Computed values

* 1T-PtSe2 in P-3m1, Bi substituting for Se, 1 in 18: SCAN (remark: doubtful: the average over energy may be far from the value at the Fermi level itself, and can even change the other way) density of states within about 0.4 eV of the Fermi level 0.200 states/eV per atom
* rutile titanium(IV) oxide, substitutional fluorine impurity at the oxygen site (FO), substituted fraction x = 1/16: HSEsol theoretical widest gap near the Fermi level 2.964 eV, theoretical gap between filled and empty levels 0.000 eV, largest spin moment on one atom 0.160 μB; vs lab value: undoped TiO2 (rutile, P42/mnm): band gap 3.03 eV (direct forbidden)
* Ge4Si3C(11-20) slab in P3m1, 5.6 Å slab: r²SCAN theoretical band gap 0.00 eV
* ordered In0.5Al0.5As in P1, substitutional titanium impurity at the indium site (TiIn) (site 2 of 3), substituted fraction x = 1/6: r²SCAN lattice constant a 4.127 Å, lattice constant b 6.799 Å, mean distance from the doped site to its 4 nearest neighbours 2.509 Å, change in volume per atom -0.900 %
* HfZrTiN3 in P3m1, neutral Ti vacancy, 24-atom cell, from the pure elements: PET-OMat-S (machine-learned potential) defect formation energy 2.88 eV
* LuYGa2O6 in Imm2, substitutional chlorine impurity at the oxygen site (ClO) (next to 2 Ga and 1 Lu), doped with 16.7% chlorine: PBEsol theoretical widest gap near the Fermi level 2.032 eV, theoretical gap between filled and empty levels 0.000 eV
* WSSe in Cm, free-standing 2D crystal, 1-layer slab: LDA electron affinity 3.92 eV
* Al4P3As in Amm2: GFN1-xTB (tight binding) shear modulus (Hill average) 35.66 GPa, Young's modulus (Hill average) 91.41 GPa, highest zone-centre vibration of the computed cell 384.9 cm⁻¹, Poisson's ratio (Hill average) 0.282, Vickers hardness (empirical estimate) 5.384 GPa, longitudinal speed of sound in a polycrystal 6.627 km/s